First-principles data

compound & theory & near-Fermi-level density of states (DOS, window half-width ≈ 0.4 eV) [states/eV per atom] & VRH shear modulus G [GPa] & VRH-averaged elastic modulus E [GPa] & stiffness matrix element C11 [GPa] & stiffness matrix element C12 [GPa] & stiffness matrix element C44 [GPa] & experiment \\
\hline
α-Ta & vdW-DF3-opt2 & 1.365 & 60.81 & 165.6 & 268.6 & 165.2 & 67.73 & shear modulus 70 GPa, Young's modulus 185.7 GPa (bcc, polycrystal, 298 K), C11 267 GPa (single crystal, 300 K), C12 161 GPa (single crystal, 300 K), C44 82.49 GPa (single crystal, 300 K) \\